PdSr$_{2}$Na$_{3}$O$_{6}$ (space group C2/m, No. 12)
functional: DFT-r2SCAN
strontium 4d density of states at the Fermi energy per eV per strontium atom: 0.072
palladium 4d density of states at the Fermi energy per eV per palladium atom: 1.71
oxygen 2p density of states at the Fermi energy per eV per oxygen atom: 0.70

manganese tetrachloride (space group P2/c, No. 13)
functional: DFT-HSE06
calculated minimum direct band gap: 1.75 eV